Calculated properties

Task: estimate the HISS result for a copper atom occupying a magnesium lattice site (Cu_{Mg}) (site 2 of 2) in Mg3CdZn2O6 (P-4m2) (sublattice concentration 1/12).
Answer: computed largest energy gap near the Fermi level 3.370 eV, computed occupied-unoccupied gap 3.370 eV, net spin magnetization integrated over the cell 1 μB and maximum site-projected spin moment 0.814 μB

Task: estimate the vdW-DF2 result for Ba substituting for K in KGaH (C2/m) (1 in 24) (remark: doubtful: it includes the strain energy of another functional's geometry).
Answer: substitutional energy -0.2 eV

Q: What does DFT-r2SCAN give for CaPd2InGa (P4/nmm)?
A: The DOS near EF (about ±0.2 eV) is 0.467 states/eV per atom.

Q: What does DFT-PBEsol give for a germanium atom occupying an aluminum lattice site (Ge_{Al}) (13-fold site) in Co3CuAl4 (P4/mmm) (sublattice concentration 1/16)?
A: The DOS near EF (about ±0.4 eV) is 0.453 states/eV per atom, the spin polarisation near the Fermi level is 0.28 % and the maximum site-projected spin moment is 0.208 μB.

Task: estimate the DFT-r2SCAN result for a neutral Ca vacancy in CaAuZn3 (C2/c) (30-atom cell, from the pure elements).
Answer: energy of formation 2.8 eV

Q: What does PET-OMAD-S (machine-learned potential) give for a neutral Zr-on-In antisite in Zr7In (Fm-3m) (32-atom cell, In-rich)?
A: The energy of formation is 1.5 eV.

Q: What does HISS give for In6Al7 (R-3m) (remark: doubtful)?
A: The DOS near EF (about ±0.4 eV) is 0.333 states/eV per atom.

Task: estimate the DFT-PBEsol result for W substituting for In in CuAu-ordered CuInS2 (P-4m2) (1 in 8).
Answer: computed largest energy gap near the Fermi level 0.282 eV and computed occupied-unoccupied gap 0.000 eV
In the lab, undoped CuInS2 (chalcopyrite, I-42d) shows a band gap of 1.55 eV.

Q: What does DFT-PBEsol give for CuFeSe2 (P-42m)?
A: The unit-cell parameter a is 5.347 Å and the c is 5.324 Å.

Q: What does DFT (LDA) give for a neutral Rb vacancy in Rb2CuTaS4 (Fddd) (32-atom cell) (remark: doubtful)?
A: The net spin magnetization integrated over the cell is 0.002 μB and the maximum site-projected spin moment is 0.004 μB.

Task: estimate the TASK result for Ca2SnSe4 (Pbam) (remark: doubtful).
Answer: harmonic average of the effective mass of holes over crystal directions 1.397 m_e

Task: estimate the TASK result for Mo2Rh2Pt5 (C2/m).
Answer: DOS near EF (about ±0.2 eV) 0.789 states/eV per atom

Q: What does DFT-r2SCAN give for the (10-10) surface of PtPd2Au (R-3m) (8.0 Å film)?
A: The DOS near EF (about ±0.2 eV) is 1.363 states/eV per atom.

Q: What does BLYP give for an arsenic atom occupying a phosphorus lattice site (As_{P}) in Ti4P3 (I-43d) (sublattice concentration 1/12)?
A: The DOS near EF (about ±0.4 eV) is 0.747 states/eV per atom.

Task: estimate the TM result for a neutral Si vacancy in a sheet of Hf2SiAsTe2 (54-atom cell, from the pure elements) (remark: doubtful: it includes the strain energy of another functional's geometry).
Answer: energy of formation 1.3 eV

Task: estimate the r²SCAN+D3(BJ) result for a neutral Pt vacancy in Hf2PtS6 (P-3m1) (36-atom cell).
Answer: average nearest-neighbor outward relaxation at the defect site -0.145 Å and maximum host-atom displacement Δr_max 0.872 Å

Task: estimate the DFT-HSE06 result for a neutral aluminum antisite on the indium site (Al_{In}) in In4Ga3AlSe8 (P-42m) (32-atom supercell, referenced to the pure elements) (remark: doubtful: it includes the strain energy of another functional's geometry).
Answer: energy of formation 0.5 eV

Q: What does HSE12s give for Mg2Rh2Zn (100) (P4/mbm) (12.9 Å thick layer)?
A: The computed energy band gap is 0.0 eV.

Q: What does PET-MAD-S 1.6 (machine-learned potential) give for RhIn2 (Fm-3m)?
A: The lowest ω_opt(Γ) (< 0 if imaginary) is 143.7 cm^-1.

Task: estimate the AM05 result for In substituting for Pb (site 2 of 2) in LiIrPb2O6 (R3) (1 in 8) (remark: doubtful: it includes the strain energy of another functional's geometry).
Answer: substitutional energy -0.6 eV

Q: What does rev-vdW-DF2 give for Ga3InSe2S2 (Cm)?
A: The mean atomic volume is 25 Å3/atom.

Task: estimate the MACE-MPA-0 (machine-learned potential) result for ScCoCuIn (110) (F-43m) (6.6 Å thick layer).
Answer: surface energy per unit area 1.2 J m-2

Q: What does HSE12s give for ordered Sr1.5Ca0.5Zn (110) (P4/mmm) (5.5 Å thick layer) (remark: doubtful: it includes the strain energy of another functional's geometry)?
A: The surface energy per unit area is 0.4 J m-2.

Q: What does PET-OMat-S (machine-learned potential) give for MoNiSi (Pnma)?
A: The formation energy is -0.5 eV/atom.